Within r²SCAN, Zr2TaNbNi4Ge8 (I4mm) is found to have an energy of formation of -0.4 eV per atom.
orthorhombic La5As4Sb (Immm) was studied in HSE, where its density of states within about 0.4 eV of the Fermi level equals 0.074 states/eV per atom.
Within r2SCAN+rVV10, Cd incorporated on the Cu sublattice in rhombohedral CuYF6 (R-3) (1 out of 4) (remark: doubtful: it includes the strain energy of another functional's geometry) is found to have a substitution energy of 0.5 eV.
orthorhombic TiHfGe2O8 (Pmmm) was studied in r²SCAN, where its calculated widest gap near the Fermi level equals 1.763 eV and its calculated gap between filled and empty levels equals 1.763 eV.
Within MS-B86bl, the (101) surface plane of tetragonal SnSr4P (P4/mmm) (17.4 Å thick) is found to have a calculated band gap of 0.0 eV.
Nb6PtB7 (C2/c) (far pair) was studied in GGA-PBEsol, where its density of states within about 0.4 eV of the Fermi level equals 0.357 states/eV per atom and its interaction energy of the pair (negative for attraction) equals 0.052 eV.
A (010)-oriented slab of RhIrW (ca. 9 Å thick, in the ordered crystal's own setting) was studied in GGA-PBEsol, where its lattice constant a equals 4.758 Å, its lattice constant b equals 4.771 Å, its mean distance to the nearest neighbour equals 2.605 Å and its height between the outermost atoms equals 6.456 Å.
Zn incorporated on the Ir sublattice in hexagonal Ir3Mo (P6_3/mmc) (1 out of 18) was studied in r2SCAN+SOC, where its density of states within about 0.4 eV of the Fermi level equals 0.633 states/eV per atom.
Within r²SCAN, the (110) surface plane of monoclinic Ga2Ag3Sr (C2/m) (4.1 Å thick) is found to have a work function of 3.6 eV.
Within EV93, monoclinic Al3W (C2/m) is found to have a density of states within about 0.4 eV of the Fermi level of 0.178 states/eV per atom.
Neutral antisite Si on the As sublattice in hexagonal Rh6SrSiAs3 (P-6m2) (33 atoms per supercell, pure elements as reference) was studied in PET-OMat-S (machine-learned potential), where its defect formation energy equals -0.5 eV.
P incorporated on the Se sublattice in rhombohedral In2TeSe (R-3m) (1 out of 7) was studied in mBEEF, where its density of states within about 0.4 eV of the Fermi level equals 0.430 states/eV per atom.